Simulation summary

Compound, expt., Functional, Remark, Result
"cubic Al(111) deposited on orthorhombic Mg₂PN₃(100), fit 2", -, r²SCAN+rVV10, -, shortest distance across the interface 2.04 Å; dipole-induced potential shift at the interface 2.70 eV
rhombohedral BaSiF₆(10-10) deposited on tetragonal Ag₂BaGeS₄(001), -, r²SCAN+rVV10, -, W_sep 0.567 J/m²; shortest distance across the interface 2.77 Å; dipole-induced potential shift at the interface -0.476 eV
tetragonal Mo₂B(101) deposited on orthorhombic GdAlO₃(001), -, r²SCAN+rVV10, -, shortest distance across the interface 2.18 Å; dipole-induced potential shift at the interface 0.357 eV
Cr(110) on SrMoO4(001) (scheelite structure), -, r²SCAN+rVV10 with HSE06 band edges, -, electron barrier height 0.694 eV
"In₀.₃₇₅Al₀.₃₇₅Ga₀.₂₅P₀.₆₈₇₅Sb₀.₃₁₂₅/InP interface, pseudomorphic on InP(001)", -, HSE06+SOC, -, CBO (second layer − the first layer) -0.548 eV; VBO (first layer − the second layer) 0.468 eV; calculated band gap of the first layer 1.46 eV; calculated band gap of the second layer 1.38 eV
amorphous Nb0.5Zr0.5O1.64N0.41 on 4H-SiC, -, r²SCAN with hybrid band edges, a learned potential made the glass, "valence band offset (VBO, barrier for holes) 1.22 eV"
film of BaTa on a-Al₂O₃, -, r2SCAN, a learned potential made the glass, separated-electrode WF 2.32 eV; rigid work of separation 2.15 J/m²
tetragonal Tb₂O₂Te(103)/cubic InP(110) heterojunction, -, r²SCAN+rVV10 with HSE06 band edges, 4f levels left out, VBO (film − the substrate) 0.107 eV; CBO (film − the substrate) 0.490 eV
cubic InP(100) deposited on tetragonal MgGeP₂(001), -, r²SCAN+rVV10, -, shortest distance across the interface 2.34 Å
"film of cubic Pt(111) on cubic MgIn₂S₄(100), fit 2", -, r²SCAN+rVV10 with HSE06 band edges, this method failed a lab check: a barrier's change between two metals on one substrate, electron barrier height 0.464 eV; hole barrier height 2.26 eV
tetragonal Ti₅Te₄(110) deposited on tetragonal MnIr(110), -, r²SCAN+rVV10, -, W_sep 2.22 J/m²; shortest distance across the interface 2.51 Å; work function difference (film minus the substrate) -1.00 eV
film of hexagonal NbN(10-12) on rhombohedral CuGaO₂(01-12), -, r²SCAN+rVV10 with HSE06 band edges, this method failed a lab check: a barrier's change between two metals on one substrate, electron barrier height 0.322 eV; hole barrier height 2.12 eV
"β-Al₀.₂₅In₀.₂₅Ga₁.₅O₃/β-Al₁.₅In₀.₂₅Ga₀.₂₅O₃ interface, pseudomorphic on β-Al₀.₂₅In₀.₂₅Ga₁.₅O₃(010)", -, a dielectric-dependent hybrid+SOC, this method failed a lab check: barrier for holes, VBO (first layer − the second layer) 0.196 eV
film of Ni₃Be on a-SiO₂, -, r²SCAN with HSE06 band edges, a learned potential made the glass; doubtful, hole barrier height 5.01 eV
hexagonal WC(10-10) deposited on cubic Ir(110), -, r²SCAN+rVV10, -, W_sep 5.61 J/m²; shortest distance across the interface 1.96 Å; work function difference (film minus the substrate) 0.507 eV
"cubic TbNiSb(110)/cubic AgCl(110) heterojunction, fit 2", -, r²SCAN+rVV10 with HSE06 band edges, 4f levels left out, VBO (film − the substrate) 1.05 eV; CBO (film − the substrate) -0.865 eV
cubic NbFeSb(110) deposited on cubic GaAs(110), -, r²SCAN+rVV10, -, W_sep 2.50 J/m²; shortest distance across the interface 2.35 Å; dipole-induced potential shift at the interface 0.149 eV
rhombohedral KSmS₂(10-14)/tetragonal Si₃Ge(210) [diamond structure (310)] heterojunction, -, r²SCAN+rVV10 with HSE06 band edges, 4f levels left out, VBO (film − the substrate) -1.58 eV; CBO (film − the substrate) 0.684 eV
cubic RuAl(110) deposited on cubic Rb₂O(111), -, r²SCAN+rVV10, -, shortest distance across the interface 3.32 Å; dipole-induced potential shift at the interface 3.23 eV
cubic Al(111) deposited on hexagonal Cd(0001), -, r²SCAN+rVV10, -, W_sep 1.09 J/m²; shortest distance across the interface 2.87 Å; work function difference (film minus the substrate) 0.391 eV
film of Nb(110) on HfO₂(111) (baddeleyite structure), -, r²SCAN+rVV10, -, film–substrate separation 1.37 Å
cubic LuNiSb(110)/cubic K₂O(110) heterojunction, -, r²SCAN+rVV10 with HSE06 band edges, -, VBO (film − the substrate) 2.85 eV; CBO (film − the substrate) -0.0214 eV
tetragonal ZnSnAs₂(110) deposited on cubic CdS(110), -, r²SCAN+rVV10, -, W_sep 1.30 J/m²; shortest distance across the interface 2.35 Å; dipole-induced potential shift at the interface -0.135 eV
hexagonal YSi₂(10-11) deposited on monoclinic Zn₂V₂O₇(110), -, r²SCAN+rVV10, this method failed a lab check: work of separation, W_sep 1.15 J/m²
film of hexagonal C(0001) on TiO₂(110) [P4₂/mnm], -, r²SCAN+rVV10 with HSE06 band edges, this method failed a lab check: a barrier's change between two metals on one substrate, electron barrier height 0.671 eV; hole barrier height 2.70 eV
film of monoclinic TaSb₂(001) on hexagonal CdS(10-10), -, r²SCAN+rVV10 with HSE06 band edges, this method failed a lab check: a barrier's change between two metals on one substrate, electron barrier height -0.0353 eV; hole barrier height 2.23 eV
"film of hexagonal Be(0001) on cubic GaAs(111)A, fit 3", "Be on GaAs: Schottky barrier for electrons = 0.81 eV (300 K, vacuum cleaved, photoresponse)", r²SCAN+rVV10 with HSE06 band edges, this method failed a lab check: a barrier's change between two metals on one substrate, electron barrier height 0.891 eV; hole barrier height 0.415 eV
Pm-3m AuZn(100) on Fm-3m BaS(100), -, r²SCAN+rVV10, this method failed a lab check: work of separation, W_sep 0.926 J/m²
tetragonal Nb₅Te₄(100) deposited on tetragonal Ca₄Bi₂O(001), -, r²SCAN+rVV10, this method failed a lab check: work of separation, W_sep 0.234 J/m²
cubic Lu₂Ti₂O₇(110)/cubic ThO₂(110) heterojunction, -, r²SCAN+rVV10 with HSE06 band edges, -, VBO (film − the substrate) -0.127 eV; CBO (film − the substrate) -1.89 eV
orthorhombic SrHfO₃(001) deposited on cubic KBr(110), -, r²SCAN+rVV10, -, W_sep 0.500 J/m²; shortest distance across the interface 2.69 Å; dipole-induced potential shift at the interface 1.06 eV
HfGe contact on Ge(111), -, r2SCAN, -, interfacial energy σ 0.621 J/m²